First-principles data

At the r2SCAN meta-GGA level, O-site H (H_O) in a low-density amorphous InGaZnO4 model (5.24 g/cm³) (charge: +1, H–Zn bond: 1.79 Å, H–In bond: 1.94 Å, nearest O to H: 2.73 Å) (remark: a learned potential made the glass; this method's wavenumbers just missed their lab check) shows a highest H vibrational frequency in the harmonic approximation of 1248 1/cm and a net charge on H by Bader partitioning of -0.43 e.
According to r2SCAN+rVV10//rev-vdW-DF2, the reaction CH2CH* → CH2C* + H* on Si-terminated C54-TiSi2(111) (remark: not checked against measurements) has a Δ_rE for separately adsorbed species of 0.40 eV.
According to transition-state theory on rev-vdW-DF2//r2SCAN+rVV10, the reaction O-H* + HfCp(NMe2)3 → O-Hf(C5H5)(NMe2)2* + HNMe2 (HfCp(NMe2)3 = (cyclopentadienyl)tris(dimethylamido)hafnium) at a full inhibitor layer of iodoethane (bound by EtI → C2H5* + I*; 1.7 per nm²) on amorphous HfO2 with 6.7 OH per nm² (1.19 nm² cell, gas at 10 Pa) (remark: not checked against measurements; a spectator ligand has slipped on or left its metal; from a constrained structure, not a true saddle; one patch of a glass that a learned potential made; with estimated vibrations) has a log10 of the backward rate constant (s⁻¹) at 250 °C of 7.6.
At the r2SCAN molecular dynamics level, one impact of a neutral 25 eV Ar atom on initially bare Si(100), with buckled dimers (p(2×2)), after adding 10.2 Cl per nm² (incident along the normal, aimed at a point 0.1 Å from the highest atom, which is Cl, on a line that passes 0.10 Å from Cl 1.0 Å above the top and 1.68 Å from Si at the top, slab at 0 K, depths below the host's highest atom, negative above it) (remark: one trajectory, not a mean) shows a kinetic energy of the projectile at t = 1.2 fs of 25.01 eV, a kinetic energy of the projectile at t = 7.1 fs of 24.89 eV, a kinetic energy of the projectile at t = 13.1 fs of 23.65 eV, a kinetic energy of the projectile at t = 19.5 fs of 16.20 eV, a kinetic energy of the projectile at t = 24.4 fs of 6.14 eV and a kinetic energy of the projectile at t = 46.1 fs of 0.04 eV.
According to PBEsol on rescaled r2SCAN geometries, a free-standing 0.49 nm diameter [110] nanowire of IrAl [Pm-3m] (6 atoms per repeat, as Al3Ir3) (remark: functionals differ widely on its moments; its moments gain little, and may vanish with more k-points) has a broadened density of states at the Fermi level (E_F in the band gap) of 0.604 states/(eV atom).
According to r2SCAN+rVV10, the etch step (*O)3HfF + HF(g) + H2O(g) → (*O)2HfF2···*OH + H2O(g) (HF adding across the Hf-O back bond, with H2O as the proton's relay; Hf in place of the reacting Si atom) on (101) surface of α-cristobalite SiO2 with a single-silanol density of 4.9 nm⁻² (1.63 nm² surface cell) (remark: not checked against measurements; a better way to the gas may need less) has a desorption energy E_des of the volatile product of 0.88 eV.
According to r2SCAN+rVV10//rev-vdW-DF2, *CH3CH2CHC → *CH3CHCHC + *H on t-WSi2(112) (tetragonal phase, Si-terminated) (remark: not checked against measurements) has a Δ_rE for separately adsorbed species of -0.79 eV.
According to DD-RSH-CAM, Zn substituting for In (Zn_{In}) in bixbyite indium oxide [Ia-3] (Wyckoff position 24d, coordinated by 6 O at an average distance of 2.19 Å) (remark: the host's gap may be too wide; this method missed its lab check) has a (2+/+) thermodynamic transition level above the valence band edge of 1.75 eV, a (2+/+) thermodynamic transition level below the conduction band edge of 1.92 eV, a (+/-) thermodynamic transition level above the valence band edge of 2.01 eV and a (+/-) thermodynamic transition level below the conduction band edge of 1.66 eV.
At the ωB97M-V/SMD//B3LYP-D4 level, aqueous Si-O scission with HF as the etching species (Si(OSiH3)2F-OSiH3 cluster for SiO2) (1 M etchant, 3 more waters treated explicitly, associative channel, distinct from the lowest-lying path found) (remark: this method missed its lab check) shows a maximum Gibbs energy rise from the reactants or any minimum to a later transition state at 25 °C of 45.2 kJ mol⁻¹.
According to RPBE + defect scattering theory, interstitial N in Pt2Al3 [P-3m1] (remark: not checked against measurements) has an isotropic average of the dilute-limit defect resistivity per at.% of 25.7 μΩ cm per at.%.
According to ωB97X-D3(BJ), gaseous Ti(tBu)Cl3⁺ (doublet, cation of: (tert-butyl)trichlorotitanium) (remark: the ion is at best metastable) has a zero-point vibrational energy (ZPVE) of 3.375 eV.
According to B2GP-PLYP-D3(BJ)//ωB97X-D3(BJ), the gas-phase dissociative ionization e⁻ + Si(tBu)Cl2 → SiCl2 + tBu⁺ + 2 e⁻ (remark: not checked against measurements) has a thermodynamic threshold (T = 0 K) of 8.45 eV.
At the r2SCAN+rVV10 level, the reaction Si-O + HCl → Si-Cl + H-O of one molecule with one Si-O bond in vitreous Si2N2O (selected typical bond: 1.64 Å, target Si coordination: 1 O and 3 N, leaving O coordination: 2 Si, bond angle at that O: 126°, reported for the reaction's final state) (remark: a learned potential made the glass; other bonds change too) shows a Si(attacked)–O(leaving) distance of 3.69 Å, an internuclear distance r between the attacked silicon and the chlorine of the attacking molecule of 2.12 Å, a d(Cl_molecule–H_transferred) of 2.66 Å and a distance between the leaving O and the transferred H of 0.97 Å.
At the ωB97X-D3(BJ) level, the entrance-channel complex of the gas-phase HfI4 + N2H4 → Hf(NH2NH)I3 + HI protolysis (singlet state) shows a distance between the Hf and I atoms whose bond is broken in the reaction of 2.77 Å, a Hf–I Mayer BO (bond cleaved in the reaction) of 0.95, a distance between the H and N atoms whose bond is broken in the reaction of 1.01 Å, a H–N Mayer BO (bond cleaved in the reaction) of 0.94, a Hf–N distance (bond formed in the reaction) of 2.33 Å and a Hf-N Mayer bond order (bond formed by the reaction) of 0.82.
At the r2SCAN meta-GGA level, polar orthorhombic (Pca21) ZrO2 with Si on 6.25% of the cation sites (clamped to the polar phase's (111) plane at -2% biaxial strain, in its own lowest orientation, one quasi-random Zr30Si2O64 cell) (remark: not checked against measurements; the best-oriented polar phase is strongly distorted) shows a shortest lattice parameter of the pseudocubic cell of 5.028 Å, an intermediate pseudo-cubic cell parameter of 5.054 Å and a length of the longest pseudocubic cell edge of 5.288 Å.
According to r2SCAN+rVV10//rev-vdW-DF2, Rh(EtCp) adsorbed on Rh(111) precovered with 4.0 N per nm² (surface cell area 1.01 nm²) (remark: the same calculation in rev-vdW-DF2 missed its lab check on clean surfaces; the slab's lower magnetic state isn't used) has a formation energy with Rh(s), CH4(g) and H2(g) as reference states of 6.29 eV and a change in adsorption energy relative to the clean surface (positive = weaker binding) of -0.33 eV.
According to r2SCAN+rVV10 with PBEsol's Born charges and ε∞, Hf-alloyed anatase TiO2 with 1 Hf on the Ti sublattice per 8 formula units (stress-free, space group P-42m, the ideal anatase cell's axes a ≤ b, single domain at 0 K and fixed strain) (remark: this method missed its lab check) has a large-signal ε_r (E ∥ b, ±1 MV/cm) of 67.7, an induced dipole moment per unit volume along b in a 1 MV/cm field of 5.91 μC/cm2 and a b-axis energy storage density (ESD) at 1 MV/cm of 2.86 J/cm³.
At the r2SCAN + a Boltzmann size-effect model level, Li2PtGa [F-43m] (single-crystalline, specularity parameter p = 0, average over crystal orientations) (remark: not checked against measurements; its bulk resistivity comes from a calculation that missed its lab check) shows an electrical resistivity as a 5 nm thin film at 295 K of 16.7 μΩ cm, an electrical resistivity as a 10 nm thin film at 295 K of 12.7 μΩ cm, an electrical resistivity as a 20 nm thin film at 295 K of 10.5 μΩ cm and an electrical resistivity as a 50 nm thin film at 295 K of 9.27 μΩ cm.
At the DFT (PBEsol) level, a single carbon adatom on a bare MgO(100) surface (remark: the same calculation in r2SCAN+rVV10 missed its lab check on barriers; assumes that the spin changes freely along the path) shows an adatom migration barrier for hopping in the most favourable direction of 1.159 eV.
According to RPBE//rev-vdW-DF2, SiI2N(C(CH3)(NCH(CH3)2))(CH(CH3)2) adsorbed on Ni/Si-terminated NiSi(111) (remark: the same calculation in rev-vdW-DF2 missed its lab check) has a formation energy w.r.t. CH4(g), NH3(g), SiH4(g), HI(g) and H2(g) of 6.97 eV.
At the r2SCAN+rVV10 level, a single Mo adatom on 2 ML pseudomorphic Ta/Mo(110) (remark: the added element's arrangement is assumed) shows a shortest distance to an Ta atom at the transition state of the lowest-barrier hop of 2.44 Å, an elevation above the unadsorbed surface's outermost atom at the activated state of the easiest hop of 1.88 Å, a Bader charge in the transition state (TS) of the easiest hop of -0.34 e and an unsigned Hirshfeld spin moment of the adatom in the transition state for the easiest hop of 0.96 μB.
According to ωB97M-V//ωB97X-D3(BJ), the gas-phase dissociation GaCl2(dmp)⁺ → GaCl2⁺ + dmp (dmp: 3-dimethylaminopropyl) (remark: not checked against measurements) has a dissociation energy at 0 K of 3.76 eV.
According to rev-vdW-DF2, SiF3(a) → SiF2(a) + F(a) on the Ir(211) facet (remark: not checked against measurements) has a Δ_rE for separately adsorbed species of 0.42 eV.
According to ωB97X-D3(BJ), gaseous PtI2 (name: platinum diiodide) has a zero-point vibrational energy (ZPVE) of 0.032 eV.